First-principles data

[AMSET without the carriers' screening of phonons (r2SCAN's bands fitted to HSE06's, with spin-orbit coupling)] Rb2WO4 in #12: AMSET electron drift mobility at T = 900 K = 3 cm²/Vs, (S²σ)_max (n-type, T = 900 K, AMSET) = 1.3 μW/(cm K²), AMSET-predicted Seebeck coefficient α at 900 K for 10¹⁹ cm⁻³ electron doping = -370 μV/K, peak n-type ZT at 900 K with an assumed lattice thermal conductivity = 0.11, μ_e (AMSET, 900 K, second-best axis) = 3 cm²/Vs, inverse electron lifetime due to polar phonons in the impurity-free crystal at 900 K = 1095.7 per ps
[DFT (PBEsol)] Ba3Mo2O7 in #139: V/N = 14.2 Å³ per atom